Computed values

tetragonal CoPdP (space group P4/nmm, no. 129) by DFT-r2SCAN => rms displacement along one axis at 298 K (Co) 0.064 Å, rms displacement along one axis at 298 K (Pd) 0.090 Å, rms displacement along one axis at 298 K (P) 0.067 Å
monoclinic CaLa2HfO6 (space group P21/c, no. 14) by DFT-r2SCAN => rms displacement along one axis at 298 K (Ca) 0.072 Å, rms displacement along one axis at 298 K (La) 0.078 Å, rms displacement along one axis at 298 K (Hf) 0.061 Å, rms displacement along one axis at 298 K (O) 0.095 Å
CsAgPSe3 (space group P21/c) by r2SCAN+rVV10 => rms displacement along one axis at 298 K (Cs) 0.180 Å, rms displacement along one axis at 298 K (Ag) 0.193 Å, rms displacement along one axis at 298 K (P) 0.130 Å, rms displacement along one axis at 298 K (Se) 0.160 Å
elpasolite cesium sodium indium chloride by r2SCAN+rVV10 => rms displacement along one axis at 298 K (Cs) 0.157 Å, rms displacement along one axis at 298 K (Na) 0.131 Å, rms displacement along one axis at 298 K (In) 0.106 Å, rms displacement along one axis at 298 K (Cl) 0.161 Å
Sr2CuO3 (space group Immm) by DFT-r2SCAN => rms displacement along one axis at 298 K (Sr) 0.073 Å, rms displacement along one axis at 298 K (Cu) 0.069 Å, rms displacement along one axis at 298 K (O) 0.083 Å
Sr2CaO3 (space group P-3m1) by DFT-r2SCAN => rms displacement along one axis at 298 K (Sr) 0.074 Å, rms displacement along one axis at 298 K (Ca) 0.079 Å, rms displacement along one axis at 298 K (O) 0.084 Å
monoclinic Zn2(BO3)(OH) (space group P21, no. 4) by DFT-r2SCAN => rms displacement along one axis at 298 K (Zn) 0.108 Å, rms displacement along one axis at 298 K (H) 0.173 Å, rms displacement along one axis at 298 K (B) 0.100 Å, rms displacement along one axis at 298 K (O) 0.119 Å
CaZnSn (space group P63mc) by DFT-r2SCAN => rms displacement along one axis at 298 K (Ca) 0.101 Å, rms displacement along one axis at 298 K (Zn) 0.111 Å, rms displacement along one axis at 298 K (Sn) 0.089 Å
RbLiSO4 (space group P21/c) by DFT-r2SCAN => rms displacement along one axis at 298 K (Rb) 0.148 Å, rms displacement along one axis at 298 K (Li) 0.131 Å, rms displacement along one axis at 298 K (S) 0.110 Å, rms displacement along one axis at 298 K (O) 0.157 Å
triclinic BaSbSe2F (space group P-1, no. 2) by r2SCAN+rVV10 => rms displacement along one axis at 298 K (Ba) 0.109 Å, rms displacement along one axis at 298 K (Sb) 0.132 Å, rms displacement along one axis at 298 K (Se) 0.137 Å, rms displacement along one axis at 298 K (F) 0.123 Å
orthorhombic PbZrS3 (space group Pnma, no. 62) by DFT-r2SCAN => rms displacement along one axis at 298 K (Pb) 0.157 Å, rms displacement along one axis at 298 K (Zr) 0.109 Å, rms displacement along one axis at 298 K (S) 0.111 Å
spinel CuFeCr4S8 by DFT-r2SCAN => rms displacement along one axis at 298 K (Cu) 0.094 Å, rms displacement along one axis at 298 K (Fe) 0.079 Å, rms displacement along one axis at 298 K (Cr) 0.075 Å, rms displacement along one axis at 298 K (S) 0.078 Å
monoclinic KAl2Br7 (space group P21/c, no. 14) by r2SCAN+rVV10 => rms displacement along one axis at 298 K (K) 0.238 Å, rms displacement along one axis at 298 K (Al) 0.173 Å, rms displacement along one axis at 298 K (Br) 0.212 Å
CaLaMgAl2Si3O12(OH) (space group P21/m) by DFT-r2SCAN => rms displacement along one axis at 298 K (O) 0.078 Å
CO2 (space group P42/mnm) by r2SCAN+rVV10 => rms displacement along one axis at 298 K (C) 0.196 Å, rms displacement along one axis at 298 K (O) 0.222 Å
orthorhombic KNaSe (space group Pnma, no. 62) by r2SCAN+rVV10 => rms displacement along one axis at 298 K (K) 0.146 Å, rms displacement along one axis at 298 K (Na) 0.140 Å, rms displacement along one axis at 298 K (Se) 0.121 Å
hexagonal BaZn(BO3)F (space group P-6, no. 174) by DFT-r2SCAN => rms displacement along one axis at 298 K (Ba) 0.095 Å, rms displacement along one axis at 298 K (Zn) 0.088 Å, rms displacement along one axis at 298 K (B) 0.085 Å, rms displacement along one axis at 298 K (O) 0.108 Å, rms displacement along one axis at 298 K (F) 0.159 Å
Zr3N4 (space group Fd-3m) by DFT-r2SCAN => rms displacement along one axis at 298 K (Zr) 0.063 Å, rms displacement along one axis at 298 K (N) 0.068 Å
monoclinic ZrSe2 (zirconium diselenide) (space group P21/m, no. 11) by DFT-r2SCAN => rms displacement along one axis at 298 K (Zr) 0.088 Å, rms displacement along one axis at 298 K (Se) 0.090 Å
orthorhombic NiCoFeO4 (space group Imma, no. 74) by r2SCAN+U => rms displacement along one axis at 298 K (Ni) 0.061 Å, rms displacement along one axis at 298 K (Co) 0.053 Å, rms displacement along one axis at 298 K (Fe) 0.061 Å, rms displacement along one axis at 298 K (O) 0.068 Å
trigonal Bi4SnSe7 (space group P-3m1, no. 164) by r2SCAN+rVV10 => rms displacement along one axis at 298 K (Bi) 0.114 Å, rms displacement along one axis at 298 K (Sn) 0.121 Å, rms displacement along one axis at 298 K (Se) 0.106 Å
ErNiGa2 (space group Cmcm) by DFT-r2SCAN => rms displacement along one axis at 298 K (Er) 0.078 Å, rms displacement along one axis at 298 K (Ni) 0.079 Å, rms displacement along one axis at 298 K (Ga) 0.083 Å
monoclinic GeSi2S6 (space group C2/c, no. 15) by DFT-r2SCAN => rms displacement along one axis at 298 K (Ge) 0.102 Å, rms displacement along one axis at 298 K (Si) 0.097 Å, rms displacement along one axis at 298 K (S) 0.123 Å
orthorhombic CdBeSe2 (space group Pna21, no. 33) by DFT-r2SCAN => rms displacement along one axis at 298 K (Cd) 0.118 Å, rms displacement along one axis at 298 K (Be) 0.105 Å, rms displacement along one axis at 298 K (Se) 0.095 Å
orthorhombic TaMnP (space group Pnma, no. 62) by DFT-r2SCAN => rms displacement along one axis at 298 K (Ta) 0.058 Å, rms displacement along one axis at 298 K (Mn) 0.060 Å, rms displacement along one axis at 298 K (P) 0.059 Å
monoclinic Sc3ZrO6 (space group P21/m, no. 11) by DFT-r2SCAN => rms displacement along one axis at 298 K (Sc) 0.062 Å, rms displacement along one axis at 298 K (Zr) 0.058 Å, rms displacement along one axis at 298 K (O) 0.068 Å
orthorhombic Ti2GeSi3 (space group C2221, no. 20) by DFT-r2SCAN => rms displacement along one axis at 298 K (Ti) 0.057 Å, rms displacement along one axis at 298 K (Ge) 0.069 Å, rms displacement along one axis at 298 K (Si) 0.073 Å
triclinic SrGa2(P2O7)2 (space group P-1, no. 2) by DFT-r2SCAN => rms displacement along one axis at 298 K (Sr) 0.113 Å, rms displacement along one axis at 298 K (Ga) 0.068 Å, rms displacement along one axis at 298 K (P) 0.065 Å, rms displacement along one axis at 298 K (O) 0.089 Å
pyrochlore In2Ir2O7 by DFT-r2SCAN => rms displacement along one axis at 298 K (In) 0.077 Å, rms displacement along one axis at 298 K (Ir) 0.051 Å, rms displacement along one axis at 298 K (O) 0.089 Å
tetragonal LaIrIn5 (space group P4/mmm, no. 123) by DFT-r2SCAN => rms displacement along one axis at 298 K (La) 0.075 Å, rms displacement along one axis at 298 K (Ir) 0.078 Å, rms displacement along one axis at 298 K (In) 0.099 Å
MnGaB (space group Cmmm) by DFT-r2SCAN => rms displacement along one axis at 298 K (Mn) 0.062 Å, rms displacement along one axis at 298 K (Ga) 0.087 Å, rms displacement along one axis at 298 K (B) 0.069 Å
orthorhombic CaNiGe2 (space group Cmcm, no. 63) by DFT-r2SCAN => rms displacement along one axis at 298 K (Ca) 0.093 Å, rms displacement along one axis at 298 K (Ni) 0.088 Å, rms displacement along one axis at 298 K (Ge) 0.089 Å